DFT results

rev-vdW-DF2 run on AlH2I adsorbed on θ-CuAl2(101) (Al/Cu-terminated) (remark: this method missed its lab check on binding energies) finished: harmonic Gibbs free energy of adsorption at 10 Pa and 200 °C = -0.28 eV, harmonic Gibbs free energy of adsorption at 10 Pa and 300 °C = -0.01 eV, harmonic Gibbs free energy of adsorption at 10 Pa and 400 °C = 0.25 eV
optB88-vdW//rev-vdW-DF2 run on Al(CH3)ClI adsorbed on Al-terminated D023-ZrAl3(110) (remark: the same calculation in rev-vdW-DF2 missed its lab check on binding energies; some starts fell apart, so it may be short-lived) finished: harmonic Gibbs free energy of adsorption at 10 Pa and 200 °C = -0.64 eV, harmonic Gibbs free energy of adsorption at 10 Pa and 300 °C = -0.37 eV, harmonic Gibbs free energy of adsorption at 10 Pa and 400 °C = -0.10 eV
r2SCAN+rVV10//rev-vdW-DF2 run on adsorbed Ni(CO)4 on Al-terminated NiAl(100) (remark: the same calculation in rev-vdW-DF2 missed its lab check on binding energies; some starts fell apart, so it may be short-lived) finished: harmonic Gibbs free energy of adsorption at 10 Pa and 200 °C = -1.01 eV, harmonic Gibbs free energy of adsorption at 10 Pa and 300 °C = -0.71 eV, harmonic Gibbs free energy of adsorption at 10 Pa and 400 °C = -0.41 eV
RPBE//rev-vdW-DF2 run on C2H4 adsorbate on Rh(100) (remark: the same calculation in rev-vdW-DF2 missed its lab check on binding energies) finished: harmonic Gibbs free energy of adsorption at 10 Pa and 200 °C = 0.50 eV, harmonic Gibbs free energy of adsorption at 10 Pa and 300 °C = 0.74 eV, harmonic Gibbs free energy of adsorption at 10 Pa and 400 °C = 0.97 eV
RPBE//rev-vdW-DF2 run on O2 adsorbate on Ir(100) (remark: the same calculation in rev-vdW-DF2 missed its lab check on binding energies) finished: harmonic Gibbs free energy of adsorption at 10 Pa and 200 °C = -0.09 eV, harmonic Gibbs free energy of adsorption at 10 Pa and 300 °C = 0.16 eV, harmonic Gibbs free energy of adsorption at 10 Pa and 400 °C = 0.41 eV
rev-vdW-DF2 run on adsorbate cyclo[C(CH2)CHCHCHCH] on a HfN(100) slab with Hf and N both in the terminating layer (remark: this method missed its lab check on binding energies) finished: harmonic Gibbs free energy of adsorption at 10 Pa and 200 °C = -1.97 eV, harmonic Gibbs free energy of adsorption at 10 Pa and 300 °C = -1.69 eV, harmonic Gibbs free energy of adsorption at 10 Pa and 400 °C = -1.43 eV
rev-vdW-DF2 run on NiCl2–NiSi(010) adsorption system (nickel/silicon surface termination, Miller indices in the b < a < c setting) (remark: this method missed its lab check on binding energies; some starts fell apart, so it may be short-lived) finished: harmonic Gibbs free energy of adsorption at 10 Pa and 200 °C = -2.53 eV, harmonic Gibbs free energy of adsorption at 10 Pa and 300 °C = -2.27 eV, harmonic Gibbs free energy of adsorption at 10 Pa and 400 °C = -2.01 eV
rev-vdW-DF2 run on AlH(CH3)I* on Al/Cu-terminated η2-CuAl(001), Miller indices in the b < c < a setting (remark: this method missed its lab check on binding energies) finished: harmonic Gibbs free energy of adsorption at 10 Pa and 200 °C = -0.81 eV, harmonic Gibbs free energy of adsorption at 10 Pa and 300 °C = -0.53 eV, harmonic Gibbs free energy of adsorption at 10 Pa and 400 °C = -0.26 eV
r2SCAN+rVV10//rev-vdW-DF2 run on Si(CH3)3(OC(CH3)(CHC(CH3)(O)))* on Pt(111) (remark: the same calculation in rev-vdW-DF2 missed its lab check on binding energies) finished: harmonic Gibbs free energy of adsorption at 10 Pa and 200 °C = -0.75 eV, harmonic Gibbs free energy of adsorption at 10 Pa and 300 °C = -0.42 eV, harmonic Gibbs free energy of adsorption at 10 Pa and 400 °C = -0.09 eV
RPBE//rev-vdW-DF2 run on Al(EtCp) adsorbed on Al-terminated Ni2Al3(10-11) (remark: the same calculation in rev-vdW-DF2 missed its lab check on binding energies) finished: harmonic Gibbs free energy of adsorption at 10 Pa and 200 °C = 0.08 eV, harmonic Gibbs free energy of adsorption at 10 Pa and 300 °C = 0.35 eV, harmonic Gibbs free energy of adsorption at 10 Pa and 400 °C = 0.61 eV
rev-vdW-DF2 run on CH3CH(CH3)NCHCH3 on the Co/Si-terminated (110) surface of CoSi2 (remark: this method missed its lab check on binding energies) finished: harmonic Gibbs free energy of adsorption at 10 Pa and 200 °C = -0.23 eV, harmonic Gibbs free energy of adsorption at 10 Pa and 300 °C = 0.06 eV, harmonic Gibbs free energy of adsorption at 10 Pa and 400 °C = 0.35 eV
r2SCAN+rVV10//rev-vdW-DF2 run on Mo(C6H6)2 adsorbate on Mo(111) (remark: the same calculation in rev-vdW-DF2 missed its lab check on binding energies) finished: harmonic Gibbs free energy of adsorption at 10 Pa and 300 °C = -0.29 eV, harmonic Gibbs free energy of adsorption at 10 Pa and 400 °C = -0.04 eV
r2SCAN+rVV10//rev-vdW-DF2 run on Mo(PF3)6 bound to the silicon-terminated (10-11) face of hexagonal-phase MoSi2 (remark: the same calculation in rev-vdW-DF2 missed its lab check on binding energies) finished: harmonic Gibbs free energy of adsorption at 10 Pa and 200 °C = 0.79 eV, harmonic Gibbs free energy of adsorption at 10 Pa and 300 °C = 1.06 eV, harmonic Gibbs free energy of adsorption at 10 Pa and 400 °C = 1.34 eV
r2SCAN+rVV10//rev-vdW-DF2 run on Al(C2H5)2Cp adsorbed on Al/Ru-terminated RuAl(110) (remark: the same calculation in rev-vdW-DF2 missed its lab check on binding energies; an adsorbate's ring lies on the surface, and has nearly left its metal; the slab's lower magnetic state isn't used) finished: harmonic Gibbs free energy of adsorption at 10 Pa and 200 °C = -2.02 eV, harmonic Gibbs free energy of adsorption at 10 Pa and 300 °C = -1.67 eV, harmonic Gibbs free energy of adsorption at 10 Pa and 400 °C = -1.33 eV
rev-vdW-DF2 run on CH3OH on the Si/Ti-terminated (0001) surface of Ti5Si3 (remark: this method missed its lab check on binding energies; the program warned about an electronic state) finished: harmonic Gibbs free energy of adsorption at 10 Pa and 200 °C = 0.11 eV, harmonic Gibbs free energy of adsorption at 10 Pa and 300 °C = 0.35 eV, harmonic Gibbs free energy of adsorption at 10 Pa and 400 °C = 0.58 eV
rev-vdW-DF2 run on adsorbed cyclo[CH(SiI3)CHCHCHCH] on the Si-terminated Mo5Si3(110) surface (remark: this method missed its lab check on binding energies; some starts fell apart, so it may be short-lived) finished: harmonic Gibbs free energy of adsorption at 10 Pa and 200 °C = -0.26 eV, harmonic Gibbs free energy of adsorption at 10 Pa and 300 °C = 0.08 eV, harmonic Gibbs free energy of adsorption at 10 Pa and 400 °C = 0.41 eV
rev-vdW-DF2 run on atomic Br adsorbed on Sc/Si-terminated ScSi(010) (axes c < a < b) (remark: this method missed its lab check on binding energies) finished: harmonic Gibbs free energy of adsorption at 10 Pa and 200 °C = -3.39 eV, harmonic Gibbs free energy of adsorption at 10 Pa and 300 °C = -3.19 eV, harmonic Gibbs free energy of adsorption at 10 Pa and 400 °C = -2.99 eV